Calculated properties

## Zn4GeTeSe4 in I4/m, #87
PET-OMat-S (machine-learned potential) results
wavenumber of the lowest-lying optical phonon at the Brillouin zone centre (negative if imaginary): -91.78 cm⁻¹

## orthorhombic lead zirconium oxide, under biaxial strain of +3% in the (001) plane
rev-vdW-DF2 results
hole effective mass (harmonic mean over directions): 0.660 m_e

## In2Si2O7 in Fd-3m
GLLB-SC results
hole effective mass (harmonic mean over directions): 1.696 m_e

## ordered PbS0.75Se0.25 in Pmm2, #25
rev-vdW-DF2 results
hole effective mass (harmonic mean over directions): 0.252 m_e

## WAsS5 in C2/c
MACE-MPA-0 (machine-learned potential) results
wavenumber of the lowest-lying optical phonon at the Brillouin zone centre (negative if imaginary): -113.5 cm⁻¹

## Ag5Au2 in I4/mmm, #139, under biaxial strain of +2% in the (100) plane, other dimensions fixed
HSE06 results
remark: doubtful: the k-mesh, or the interpolation on it, may be too coarse
DOS near EF (about ±0.2 eV): 0.198 states/eV per atom

## ordered HfTe0.5Se0.5 in P-6m2, #187
r²SCAN results
heat of formation: -0.91 eV/atom

## Mg2PN3 in Cmc21, #36
N12 results
lowest photon energy hν with α ≥ 10 μm⁻¹: 5.225 eV
R at 589 nm: 12.69 %
refractive index at a wavelength of 589 nm: 2.107
imaginary refractive index (589 nm): 0.000
refractive index at a wavelength of 193 nm: 2.731
imaginary refractive index (193 nm): 0.903

## Y2Ag4In3 in P-3m1, #164
AM05 results
remark: doubtful: it includes the strain energy of another functional's geometry
heat of formation: -0.32 eV/atom

## ZrGeSiN4 in Imma, #74
GLLB-SC results
remark: doubtful
hole effective mass (harmonic mean over directions): 0.787 m_e

## Ba6SbP5 in P31m, #157
PBEsol results
heat of formation: -0.99 eV/atom

## TaNb2Ru8Co in Cm, #8
r²SCAN results
DOS near EF (about ±0.4 eV): 1.086 states/eV per atom

## Ta2Nb2VN5 in P-6m2, #187, under biaxial strain of +1.5% in the (0001) plane
PBEsol results
DOS near EF (about ±0.2 eV): 0.123 states/eV per atom
strain energy per atom: 10.68 meV/atom
mean biaxial stress (tension positive): 11.06 GPa

## V2CO in P63/mmc, +2.4% shear strain between [0001] and [1-100]
MACE-MPA-0 (machine-learned potential) results
strain energy per atom: 0.051 meV/atom
shear stress: 0.095 GPa

## MnAu3 in Pm-3m
SevenNet-l3i5 (machine-learned potential) results
remark: not the ground state
heat of formation: -0.01 eV/atom

## Rb2KNF6 in Fm-3m
PET-MAD-S 1.6 (machine-learned potential) results
G_Hill: 19.04 GPa
modulus of elasticity (Hill average): 49.77 GPa
second-order elastic constant C11: 91.54 GPa
second-order elastic constant C12: 18.66 GPa
second-order elastic constant C44: 11.95 GPa
Poisson's ratio (Voigt–Reuss–Hill average): 0.307